DFT results

compound & symmetry & system & theory & remark & result \\
\hline
monoclinic HfO2 & P21/c & S on O's site next to interstitial F & DFT (r2SCAN) & S_O–F_i can rearrange into a lower defect & metastable (+/0) donor level above the valence band 2.36 eV; metastable (0/-) acceptor level above the valence band 1.53 eV \\
orthorhombic vanadium(V) oxide & Cmcm, no. 63 & F dopant on an O site, on the 8f position with (x, y, z) = (0, 0.04, 0.12) & r2SCAN+rVV10 with HSE06 band edges & - & (+/0) donor level above the valence band 2.61 eV; (+/0) donor level below the conduction band 1.09 eV \\
trigonal Sr3Al3Ge2SbO14 & P321, no. 150 & Al-site vacancy & r2SCAN with HSE06 band edges & - & (3+/2+) triple donor level above the valence band 0.58 eV; (3+/2+) triple donor level below the conduction band 4.88 eV; (2+/+) double donor level above the valence band 1.44 eV; (2+/+) double donor level below the conduction band 4.03 eV; (2-/3-) triple acceptor level above the valence band 3.20 eV; (2-/3-) triple acceptor level below the conduction band 2.26 eV \\
Ca2SiB2O7 & P-421m & O vacancy, site 8f at 0.08 0.18 0.81 & r2SCAN with HSE06 band edges & further charges may be stable & number of singly occupied orbitals in the +2 charge state 0.00; number of singly occupied orbitals in the 0 charge state 0.00; number of singly occupied orbitals in the -1 charge state 1; number of singly occupied orbitals in the -2 charge state 0.00 \\
rhombohedral Y2Rh3Pt(10-11) slab & R-3m, no. 166 & top layer half a layer of Rh, then Y & DFT (r2SCAN) & - & surface energy 1.9 J m⁻² \\
α-magnesium sulfate & - & Li interstitial defect, in the growth environment that most promotes this defect & r2SCAN with HSE06 band edges & further charges may be stable & formation energy with the Fermi level at midgap 1.02 eV \\
L10 NiCu(100) slab & - & top layer half a layer of Ni, then Cu & DFT (r2SCAN) & - & perpendicular relaxation of the outermost nickel atoms away from the slab's central plane -0.18 angstrom \\
Ag2InGaTe2Se2 & C2 & Te vacancy & hybrid DFT (HSE06) & further charges may be stable & (2+/0) transition level above the valence band 0.47 eV; (2+/0) transition level below the conduction band 0.68 eV \\
α-quartz silica & P3221, no. 154 & Ga dopant on a Si site paired with a Sn dopant on a Si site & DFT (r2SCAN) & the host may rearrange around Ga_Si–Sn_Si(+1) & binding energy Eb (Ga_Si^{+} + Sn_Si^{0} -> (Ga_Si-Sn_Si)^{+}, positive if bound) 0.04 eV \\
CdSe0.25Te0.75 & P63mc & random alloy & r2SCAN+rVV10 & - & average first-neighbour Cd–Se interatomic distance 2.67 angstrom; average first-neighbour Cd–Te interatomic distance 2.82 angstrom \\
Ca2(O2)F2 & C2/m & (110) surface, ending in F over Ca & DFT (r2SCAN) & - & ESS − EV (filled surface states) 0.37 eV; isotropic part of the surface stress tensor (positive for tension) 1.2 N/m \\
Ba6In5N & R-3c & (10-11) surface, ending in In over In, Ba, BaIn (out of Ba2In) and Ba & DFT (r2SCAN) & - & WF 2.8 eV \\